First-principles data

With r²SCAN+rVV10, we obtain for MoCl5 adsorbed on a full inhibitor layer of (dimethylamino)trimethylsilane (bound by SiMe3(NMe2) → SiC5H14N* + ½ H2; 2.0 per nm²) on bare W(110) surface (1.48 nm² cell) (remark: the inhibitors move aside, over an unknown barrier) a nearest-neighbor distance from the molecule's Cl to surface W of 2.46 angstrom, a nearest-neighbor distance from the molecule's Mo to surface W of 2.65 angstrom, a z-position of the precursor Mo relative to the top heavy atom of the undisturbed layer of -2.6 angstrom and a sum of the Bader net atomic charges over the adsorbed molecule of -2.02 e.